Calculated properties

r2SCAN+rVV10 predicts that Pm-3m HoTl(110) on a P4/nmm thulium oxyiodide (001) substrate (remark: this method failed a lab check: work of separation) has a W_sep of 0.27 J/m².
r2SCAN+rVV10 gives P4/mcc tantalum tetratelluride (100) on a Fm-3m hafnium nitride (100) substrate a W_sep of 1.34 J/m², a minimum interfacial distance of 2.79 Å and a ΔΦ (TaTe4 relative to HfN) of 2.68 eV.
r2SCAN+rVV10 gives Fm-3m manganese(II) oxide (100) on a P-4m2 InGaAs2(100) [zincblende (110)] substrate a W_sep of 0.54 J/m², a minimum interfacial distance of 2.78 Å and an interface dipole potential step ΔV of -0.33 eV.
r2SCAN+rVV10 gives the rhodium(001)/titanium nitride (001) interface a W_sep of 3.36 J/m², a work of adhesion (capped at twice the metal surface energy) of 3.36 J/m², a contact angle θ of 85 ° and an equilibrium interface separation deq of 2.02 Å.
r2SCAN+rVV10 predicts that I-42d silver gallium sulfide (101) on a Pnma calcium stannate (010) substrate has a W_sep of 1.16 J/m², a minimum interfacial distance of 1.89 Å and an interface dipole potential step ΔV of 1.01 eV.
r2SCAN+rVV10 predicts that I4/mcm pentatungsten trisilicide (100) on a F-43m silicon carbide (100) substrate (remark: this method failed a lab check: work of separation) has a W_sep of 3.70 J/m².
r2SCAN+rVV10 gives P-4m2 CdZnTe2(001) [zincblende (100)] on a Pca21 PtGeSe(010) substrate a W_sep of 0.74 J/m², a minimum interfacial distance of 2.56 Å and an interface dipole potential step ΔV of -0.67 eV.
r2SCAN+rVV10 gives Pm-3m LaCd(110) on a Cmc21 strontium pyroniobate (010) substrate (remark: this method failed a lab check: work of separation) a W_sep of 1.49 J/m².